First-principles data

[rev-vdW-DF2] F adatom on F-precovered (9.6 per nm²), Si-terminated tetragonal WSi2(112), 1.24 nm² cell (remark: the surface itself rearranges; may include a further rebuilding of the surface): net charge of the adsorbed species by Bader analysis = -0.85 e, work function change upon adsorption, ΔΦ = 0.14 eV, highest-frequency harmonic mode of the adsorbate = 638 cm⁻¹
[rev-vdW-DF2] N2H4 adsorbed on Ru(10-15) precovered with 2.4 Me-amd per nm², 1.69 nm² cell, Me-amd: N,N'-dimethylacetamidinate: net charge of the adsorbed species by Bader analysis = 0.18 e, work function change upon adsorption, ΔΦ = -0.24 eV, highest-frequency harmonic mode of the adsorbate = 3363 cm⁻¹
[rev-vdW-DF2] CH4/CoSi(100) adsorption system (Co/Si-terminated, 6.8 CH3/nm² preadsorbed), 1.17 nm² cell: net charge of the adsorbed species by Bader analysis = -0.01 e, work function change upon adsorption, ΔΦ = -0.04 eV, highest-frequency harmonic mode of the adsorbate = 3054 cm⁻¹
[r2SCAN+rVV10] GeH4 on W(110) precovered with 0.5 ML O in threefold hollow sites, (2×1) cell, coverage 0.88 per nm², intact (remark: at best metastable, as a reacted form is lower in r2SCAN+rVV10): net charge of the adsorbed species by Bader partitioning = 0.05 e, adsorption-induced work function change = -0.53 eV
[rev-vdW-DF2] CCHCHCHCC adsorbed on the Rh (100) facet: net charge of the adsorbed species by Bader analysis = -0.84 e, work function change upon adsorption at one adsorbate per 1.16 nm² = -0.53 eV, highest-frequency harmonic mode of the adsorbate = 3074 cm⁻¹
[rev-vdW-DF2] AlCl4 adsorbed on Al/Ru-terminated RuAl(110) (remark: some starts fell apart, so it may be short-lived): net charge of the adsorbed species by Bader analysis = -0.65 e, work function change upon adsorption at one adsorbate per 1.01 nm² = 0.55 eV, highest-frequency harmonic mode of the adsorbate = 546 cm⁻¹
[rev-vdW-DF2] Si/Ti-terminated Ti5Si3(0001) surface with adsorbed Ti(CH3C(CH3)O): net charge of the adsorbed species by Bader analysis = -0.05 e, work function change upon adsorption at one adsorbate per 1.44 nm² = -0.63 eV, highest-frequency harmonic mode of the adsorbate = 3033 cm⁻¹
[rev-vdW-DF2] Ir(cyclo[C(CH2)CHCHCHCH])(1,3-chd) on the Ir(100) surface, chd: 1,3-cyclohexadiene (remark: an adsorbate's ring lies on the surface, and has nearly left its metal): net charge of the adsorbed species by Bader analysis = -0.14 e, work function change upon adsorption at one adsorbate per 1.86 nm² = -1.17 eV, highest-frequency harmonic mode of the adsorbate = 3106 cm⁻¹
[rev-vdW-DF2] Al(CH3)2 adsorbed on Al/Rh-terminated RhAl(110) precovered with 15.8 Rh per nm², 1.01 nm² cell (remark: an adsorbed state may be short-lived): net charge of the adsorbed species by Bader analysis = 1.01 e, work function change upon adsorption, ΔΦ = -0.51 eV, highest-frequency harmonic mode of the adsorbate = 3026 cm⁻¹
[r2SCAN+rVV10] GaMe3 adsorbed on Pt(111), with a quarter layer of O in fcc hollows (2×2), coverage 0.94 per nm², intact (remark: at best metastable, as a reacted form is lower in r2SCAN+rVV10): net charge of the adsorbed species by Bader partitioning = 0.14 e, adsorption-induced work function change = -0.18 eV
[rev-vdW-DF2] NbBr5 adsorbed on the Si-terminated NbSi2(10-12) surface pre-covered by 7.8 Cl nm⁻², 1.53 nm² cell (remark: the surface itself rearranges; an adsorbed state may be short-lived; the layer has a lower arrangement that the search missed): net charge of the adsorbed species by Bader analysis = 0.02 e, work function change upon adsorption, ΔΦ = -0.08 eV, highest-frequency harmonic mode of the adsorbate = 307 cm⁻¹
[rev-vdW-DF2] PF2/NiAl(100) (Al-terminated) (remark: an adsorbate has partly split): net charge of the adsorbed species by Bader analysis = -2.13 e, work function change upon adsorption at one adsorbate per 1.0 nm² = 0.34 eV, highest-frequency harmonic mode of the adsorbate = 460 cm⁻¹
[r2SCAN+rVV10] Hf(NMe2)4 adsorbed on a free monolayer of MoSe2, coverage 0.66 per nm², intact: net charge of the adsorbed species by Bader partitioning = 0.01 e, adsorption-induced vacuum level shift = -0.19 eV
[r2SCAN+rVV10] Hf(NMe2)4 adsorbed on bare monoclinic ZrO2(001), coverage 0.93 per nm², intact (remark: partly dissociated, with a bond stretched by over 18%; the clean slab may have lower forms): net charge of the adsorbed species by Bader partitioning = 0.17 e, adsorption-induced vacuum level shift = -0.91 eV
[rev-vdW-DF2] SiH3SiH2SiH2 on the Si-terminated CoSi2(111) surface with a precoverage of 4.0 Cp per nm², 1.49 nm² cell (remark: the layer has a lower arrangement that the search missed): net charge of the adsorbed species by Bader analysis = -0.08 e, work function change upon adsorption, ΔΦ = 0.15 eV, highest-frequency harmonic mode of the adsorbate = 2152 cm⁻¹
[rev-vdW-DF2] SiH3CH3/IrSi(011) (b < a < c setting, Si-terminated) with 8.9 Cl/nm² preadsorbed, 1.57 nm² cell: net charge of the adsorbed species by Bader analysis = 0.01 e, work function change upon adsorption, ΔΦ = 0.03 eV, highest-frequency harmonic mode of the adsorbate = 3024 cm⁻¹